First-principles data

a-InGaZnO (In:Ga:Zn = 1:2:1), Zn atom (bonded to 4 O; 3.89 Å from the defect) at interstitial H (charge -1; as H on metal; nearest metals Zn at 1.7 Å, Ga at 1.9 Å, Zn at 2.4 Å, Ga at 2.5 Å and In at 3.4 Å) by HSE06 on r2SCAN geometries (remark: such values missed their lab check; a learned potential made the glass; usually not the lowest form at this charge) => ⁶⁷Zn NMR quadrupolar coupling parameter C_Q 18.4 MHz
a-InGaZnO (In:Ga:Zn = 5:1:6), Zn atom (bonded to 4 O; 3.31 Å from the defect) at interstitial H (charge -1; as H on metal; nearest metals Zn at 1.7 Å, In at 1.9 Å, Zn at 2.2 Å, Zn at 3.3 Å and Zn at 3.3 Å) by LAK on r2SCAN geometries (remark: such values missed their lab check; a learned potential made the glass; usually not the lowest form at this charge) => ⁶⁷Zn NMR quadrupolar coupling parameter C_Q 29.1 MHz
amorphous Ga-Zn oxide (Ga:Zn = 1:2), Zn atom (bonded to 4 O at 1.96 to 2.01 Å), defect-free, quenched sample 3 by r2SCAN with semicore states (remark: such values missed their lab check; a learned potential made the glass; the sign means little, as η is near 1) => ⁶⁷Zn NMR quadrupolar coupling parameter C_Q -5.0 MHz
amorphous Ga-Zn oxide (Ga:Zn = 2:1), Zn atom (bonded to 4 O at 1.89 to 2.12 Å), defect-free, quenched sample 6 by LAK on r2SCAN geometries (remark: such values missed their lab check; a learned potential made the glass; the sign means little, as η is near 1) => ⁶⁷Zn NMR quadrupolar coupling parameter C_Q 17.9 MHz
non-crystalline In-Zn oxide of metal composition In:Zn = 1:2, Zn atom (bonded to 5 O; 3.66 Å from the defect) at an O vacancy holding two H (charge 0; as two H on metals; the missing O was bonded to 2 In and 1 Zn; nearest metals Zn at 1.8 Å, In at 1.9 Å, In at 2.4 Å, In at 3.1 Å and Zn at 3.6 Å) by HSE06 on r2SCAN geometries (remark: such values missed their lab check; a learned potential made the glass) => ⁶⁷Zn NMR quadrupolar coupling parameter C_Q -29.9 MHz
a-InGaZnO (In:Ga:Zn = 4:1:1), Zn atom (bonded to 5 O at 2.00 to 2.20 Å), pristine, quenched model 6 by LAK on r2SCAN geometries (remark: such values missed their lab check; a learned potential made the glass) => ⁶⁷Zn NMR quadrupolar coupling parameter C_Q -12.2 MHz
amorphous In-Zn oxide (In:Zn = 1:5), Zn atom (bonded to 4 O; 3.10 Å from the defect) at an O vacancy with one H 2.6 Å away (charge +1; as H on metal; the missing O was bonded to 1 In and 3 Zn; the metals nearest to the vacant site are Zn at 2.4 Å, Zn at 2.6 Å, Zn at 2.7 Å, In at 2.9 Å and Zn at 3.1 Å) by LAK on r2SCAN geometries (remark: such values missed their lab check; a learned potential made the glass; includes a lasting rearrangement of the glass; the sign means little, as η is near 1) => ⁶⁷Zn NMR quadrupolar coupling parameter C_Q 28.2 MHz
amorphous In-Ga-Zn oxide (In:Ga:Zn = 3:2:1), Zn atom (bonded to 5 O at 1.96 to 2.47 Å), defect-free, quenched sample 4 by LAK on r2SCAN geometries (remark: such values missed their lab check; a learned potential made the glass) => ⁶⁷Zn NMR quadrupolar coupling parameter C_Q 12.8 MHz
non-crystalline In-Zn oxide of metal composition In:Zn = 1:3, Zn atom (bonded to 4 O; 2.43 Å from the defect) at interstitial H (charge -1; as a hydroxyl; nearest metals Zn at 2.4 Å, Zn at 2.7 Å, Zn at 2.7 Å, In at 2.8 Å and In at 2.9 Å) by HSE06 on r2SCAN geometries (remark: such values missed their lab check; a learned potential made the glass; it may ionize in a larger cell; metals trap two of the electrons, and in HSE06 such forms are almost never as stable as charge +1; includes a lasting rearrangement of the glass; the sign means little, as η is near 1) => ⁶⁷Zn NMR quadrupolar coupling parameter C_Q -20.5 MHz
amorphous In-Zn oxide (In:Zn = 2:1), Zn atom (bonded to 3 O; to 4 O without the defect; 1.82 Å from the defect) at an O vacancy (charge 0; the missing O was bonded to 3 In and 1 Zn; nearest metals In at 1.6 Å, Zn at 1.8 Å, In at 2.0 Å, In at 2.9 Å and In at 3.7 Å) by LAK on r2SCAN geometries (remark: such values missed their lab check; a learned potential made the glass; includes a lasting rearrangement of the glass) => ⁶⁷Zn NMR quadrupolar coupling parameter C_Q 29.9 MHz
amorphous In-Ga-Zn oxide (In:Ga:Zn = 1:1:2), Zn atom (bonded to 4 O; 2.51 Å from the defect) at interstitial H (charge -1; as a hydroxyl; nearest metals Zn at 2.4 Å, Zn at 2.5 Å, Zn at 2.5 Å, Ga at 2.5 Å and Zn at 2.9 Å) by HSE06 on r2SCAN geometries (remark: such values missed their lab check; a learned potential made the glass; it may ionize in a larger cell; metals trap two of the electrons, and in HSE06 such forms are almost never as stable as charge +1) => ⁶⁷Zn NMR quadrupolar coupling parameter C_Q 25.8 MHz
a-InGaZnO (In:Ga:Zn = 1:1:4), Zn atom (bonded to 5 O; 3.33 Å from the defect) at interstitial H (charge -1; as H on metal; nearest metals Zn at 1.6 Å, Zn at 1.7 Å, In at 2.9 Å, In at 2.9 Å and Zn at 3.0 Å) by LAK on r2SCAN geometries (remark: such values missed their lab check; a learned potential made the glass; usually not the lowest form at this charge) => ⁶⁷Zn NMR quadrupolar coupling parameter C_Q -8.6 MHz
amorphous In-Zn oxide (In:Zn = 1:1), Zn atom (bonded to 4 O; 3.38 Å from the defect) at an O vacancy holding one H (charge +1; as H on metal; the missing O was bonded to 3 In; nearest metals In at 1.9 Å, In at 2.3 Å, In at 2.6 Å, Zn at 3.3 Å and Zn at 3.3 Å) by r2SCAN (remark: such values missed their lab check; a learned potential made the glass; includes a lasting rearrangement of the glass) => ⁶⁷Zn NMR quadrupolar coupling parameter C_Q 22.0 MHz, electric-field-gradient (EFG) asymmetry η 0.70
amorphous Ga-Zn oxide (Ga:Zn = 1:5), Zn atom (bonded to 4 O; 3.56 Å from the defect) at an O vacancy with one H 2.4 Å away (charge -1; as H on metal; the missing O was bonded to 4 Zn; the metals nearest to the vacant site are Zn at 1.6 Å, Zn at 1.6 Å, Zn at 1.8 Å, Zn at 2.3 Å and Zn at 3.2 Å) by r2SCAN (remark: such values missed their lab check; a learned potential made the glass; the structure isn't a minimum in HSE06; it may ionize in a larger cell; metals trap two of the electrons, and in HSE06 such forms are almost never as stable as charge +1) => ⁶⁷Zn NMR quadrupolar coupling parameter C_Q 27.7 MHz, electric-field-gradient (EFG) asymmetry η 0.15
a-InGaZnO (In:Ga:Zn = 1:3:6), Zn atom (bonded to 5 O; 3.38 Å from the defect) at an O vacancy (charge +2; the missing O was bonded to 2 Ga and 1 Zn; nearest metals Ga at 2.0 Å, Zn at 2.5 Å, Zn at 3.1 Å, Ga at 3.2 Å and Zn at 3.4 Å) by LAK on r2SCAN geometries (remark: such values missed their lab check; a learned potential made the glass; includes a lasting rearrangement of the glass) => ⁶⁷Zn NMR quadrupolar coupling parameter C_Q -17.6 MHz
a-InGaZnO (In:Ga:Zn = 4:2:3), Zn atom (bonded to 4 O; to 5 O without the defect; 2.06 Å from the defect) at an O vacancy (charge 0; the missing O was bonded to 2 In and 2 Zn; nearest metals Zn at 1.8 Å, In at 1.9 Å, Zn at 2.1 Å, In at 2.4 Å and Ga at 3.4 Å) by LAK on r2SCAN geometries (remark: such values missed their lab check; a learned potential made the glass) => ⁶⁷Zn NMR quadrupolar coupling parameter C_Q 24.5 MHz
a-InGaZnO (In:Ga:Zn = 2:1:2), Zn atom (bonded to 4 O; 3.41 Å from the defect) at an O vacancy with one H 3.5 Å away (charge -1; as H on metal; the missing O was bonded to 1 In, 1 Ga and 1 Zn; the metals nearest to the vacant site are Zn at 1.7 Å, In at 1.9 Å, In at 2.4 Å, Zn at 3.3 Å and In at 3.4 Å) by HSE06 on r2SCAN geometries (remark: such values missed their lab check; a learned potential made the glass; it may ionize in a larger cell; metals trap two of the electrons, and in HSE06 such forms are almost never as stable as charge +1) => ⁶⁷Zn NMR quadrupolar coupling parameter C_Q 22.6 MHz
a-InGaZnO (In:Ga:Zn = 1:3:2), Zn atom (bonded to 3 O and 1 H; to 4 O without the defect; 1.66 Å from the defect) at an O vacancy holding two H (charge 0; as two H on metals; the missing O was bonded to 2 Ga and 2 Zn; nearest metals Zn at 1.9 Å, Ga at 2.0 Å, Ga at 2.1 Å, Zn at 2.4 Å and Zn at 3.4 Å) by HSE06 on r2SCAN geometries (remark: such values missed their lab check; a learned potential made the glass) => ⁶⁷Zn NMR quadrupolar coupling parameter C_Q -18.3 MHz
amorphous InGaZnO4 generated with a cooling rate of 3 K/ps, Zn atom (bonded to 4 O; 3.37 Å from the defect) at an O vacancy (charge +2; the missing O was bonded to 1 In and 1 Ga; nearest metals In at 2.3 Å, Zn at 2.9 Å, Ga at 3.1 Å, In at 3.2 Å and In at 3.3 Å) by HSE06 on r2SCAN geometries (remark: such values missed their lab check; a learned potential made the glass; includes a lasting rearrangement of the glass) => ⁶⁷Zn NMR quadrupolar coupling parameter C_Q -21.5 MHz
a-InGaZnO (In:Ga:Zn = 2:1:3), Zn atom (bonded to 4 O at 1.95 to 2.05 Å), pristine, quenched model 3 by r2SCAN with semicore states (remark: such values missed their lab check; a learned potential made the glass) => ⁶⁷Zn NMR quadrupolar coupling parameter C_Q -18.5 MHz
a-InGaZnO (In:Ga:Zn = 2:3:1), Zn atom (bonded to 4 O; 3.20 Å from the defect) at interstitial H (charge +1; as a hydroxyl; nearest metals Ga at 2.6 Å, In at 2.7 Å, In at 2.7 Å, Zn at 3.2 Å and Ga at 3.2 Å) by LAK on r2SCAN geometries (remark: such values missed their lab check; a learned potential made the glass; includes a lasting rearrangement of the glass; the sign means little, as η is near 1) => ⁶⁷Zn NMR quadrupolar coupling parameter C_Q 29.1 MHz
non-crystalline In-Zn oxide of metal composition In:Zn = 5:1, Zn atom (bonded to 4 O; 3.54 Å from the defect) at interstitial H (charge +1; as a hydroxyl; nearest metals Zn at 2.5 Å, In at 2.6 Å, In at 2.7 Å, In at 2.9 Å and In at 3.1 Å) by r2SCAN (remark: such values missed their lab check; a learned potential made the glass) => ⁶⁷Zn NMR quadrupolar coupling parameter C_Q 19.3 MHz, electric-field-gradient (EFG) asymmetry η 0.23
non-crystalline Ga-Zn oxide of metal composition Ga:Zn = 5:1, Zn atom (bonded to 4 O; 3.26 Å from the defect) at an O vacancy (charge 0; the missing O was bonded to 3 Ga; nearest metals Ga at 1.5 Å, Ga at 1.5 Å, Ga at 2.0 Å, Ga at 3.2 Å and Zn at 3.3 Å) by HSE06 on r2SCAN geometries (remark: such values missed their lab check; a learned potential made the glass) => ⁶⁷Zn NMR quadrupolar coupling parameter C_Q -17.0 MHz
a-InGaZnO (In:Ga:Zn = 1:4:1), Zn atom (with a share of the trapped electrons; neighbours O at 1.89, 1.95 and 2.09 Å; nearest metal In at 2.61 Å; 3.49 Å from the defect) at interstitial H (charge -1; as a hydroxyl; nearest metals Ga at 2.3 Å, Ga at 2.5 Å, Ga at 2.5 Å, Ga at 2.9 Å and In at 3.3 Å) by r2SCAN (remark: such values missed their lab check; a learned potential made the glass; metals trap two of the electrons, and in HSE06 such forms are almost never as stable as charge +1; includes a lasting rearrangement of the glass) => ⁶⁷Zn NMR quadrupolar coupling parameter C_Q 23.7 MHz, electric-field-gradient (EFG) asymmetry η 0.44